Calculated properties

Q: What does WC give for the (11-20) CsRbH2 surface (space group R-3m) (6.6 Å thin film) (remark: doubtful: it includes the strain energy of another functional's geometry)?
A: The specific surface energy is 0.2 J/m².

Task: estimate the hybrid DFT (HSE06) result for Fe substituting for Sc (site 2 of 3) in InSc3Al2N6 (space group P3m1) (1 in 9).
Answer: computed largest spacing between adjacent energy levels near the Fermi level 2.733 eV, computed HOMO-LUMO energy gap ΔE_HL 2.733 eV, total spin moment per cell 5 μ_B and largest local magnetic moment (spin contribution) 3.988 μ_B

Q: What does DFT (r2SCAN) give for Si3Ge5 (space group P-43m)?
A: The formation energy is 0.0 eV/atom.

Q: What does SevenNet-l3i5 (machine-learned potential) give for the (010) surface of NaLiAl2O4 (space group C2/m) (7.1 Å film)?
A: The specific surface energy is 1.6 J/m².

Q: What does HSE06@PBE give for the (110) surface of Zn3SO2 (space group Cmc21) (10.2 Å film)?
A: The computed minimum direct energy gap is 3.199 eV.

Q: What does DFT-PBE give for the (110) rutile-type iridium dioxide surface (9.6 Å thin film)?
A: The density of electronic states g(E) within roughly 0.2 eV on either side of the Fermi level is 0.701 states/eV per atom.

Task: estimate the HSE03 result for the (11-20) SnGe2SSe2 surface (space group P3m1) (5.9 Å thin film).
Answer: electron affinity χ 4.0 eV

Task: estimate the DFT (LDA) result for the (110) surface of SnSeS (space group Imma) (5.3 Å film).
Answer: electron affinity χ 5.0 eV

Task: estimate the DFT (LDA) result for the (111) gold surface (12.0 Å thin film).
Answer: workfunction 5.6 eV
Experimentally, it has a work function of 5.3 eV (single crystal, (111) face).

Q: What does DFT-PBE give for the (110) gallium(III) arsenide surface (16.3 Å thin film)?
A: The specific surface energy is 0.6 J/m².
Experiment gives it a surface energy of 0.76 J/m² ((110) face, fracture surface energy).

Q: What does DFT-PBE give for the (111) antifluorite diiridium phosphide surface (9.7 Å thin film)?
A: The workfunction is 5.0 eV.

Q: What does DFT-PBEsol give for tetragonal tungsten disilicide?
A: The formation energy is -0.4 eV/atom.
Experimentally, it has a formation enthalpy of -22.2 kcal/mol, or -0.321 eV/atom (298 K, listed as formation energy).

Task: estimate the DFT-PBE result for a neutral Ru vacancy in marcasite-type RuSb2 (space group Pnnm) (24-atom cell, Ru-rich).
Answer: formation energy E_f 1.8 eV

Task: estimate the DFT-PBEsol result for the (001) surface plane of lautite (CuAsS) (8.0 Å thin film).
Answer: density of electronic states g(E) within roughly 0.2 eV on either side of the Fermi level 0.529 states/eV per atom

Q: What does DFT (LDA) give for the (11-20) TiP-type zirconium monoarsenide surface (3.8 Å thin film)?
A: The workfunction is 4.8 eV.

Task: estimate the DFT (LDA) result for the (100) C54 titanium digermanide surface (space group Fddd) (3.7 Å thin film).
Answer: average nearest-neighbor distance 2.492 Å, film thickness (nucleus to nucleus) 2.362 Å and closest atom–atom distance 2.425 Å

Q: What does r²SCAN+SOC give for the (110) surface of VNbN2 (space group Cmc21) (7.9 Å film)?
A: The density of electronic states g(E) within roughly 0.2 eV on either side of the Fermi level is 0.567 states/eV per atom.

Q: What does DFT-PBE give for I substituting for Se in a sheet of GePtS2Se2 (1 in 12) (remark: doubtful)?
A: The workfunction is 4.7 eV.

Q: What does rev-vdW-DF2 give for a 2D sheet of CoNiBr4 (space group C2/m) (1 ML)?
A: The formation energy is -0.5 eV/atom.

Q: What does WC give for the Ca_Ba defect in BaPbSSe (space group R3m) (1 out of 7)?
A: The computed largest spacing between adjacent energy levels near the Fermi level is 1.557 eV and the computed HOMO-LUMO energy gap ΔE_HL is 1.557 eV.

Q: What does rev-vdW-DF2 give for the (010) surface of Ga2S2Se (space group Cc) (13.1 Å film)?
A: The VBM depth below vacuum is 6.1 eV.

Q: What does PBE+D3(BJ) give for a 2D sheet of WMoS4 (space group Pmmn) (2L)?
A: The electron affinity χ is 4.1 eV.

Q: What does PBE+D3(BJ) give for Sn2Te2SSe (space group Cm)?
A: The density ρ is 6.194 g cm⁻³, the average nearest-neighbor distance is 2.763 Å, the a is 13.47 Å, the lattice constant b is 3.980 Å, the c-axis lattice parameter is 6.867 Å and the β angle of the conventional unit cell is 118.4 degrees.

Q: What does vdW-DF-C09 give for Zr2TaNbN4 (space group Pmm2) (remark: doubtful: it includes the strain energy of another functional's geometry)?
A: The formation energy is -1.9 eV/atom.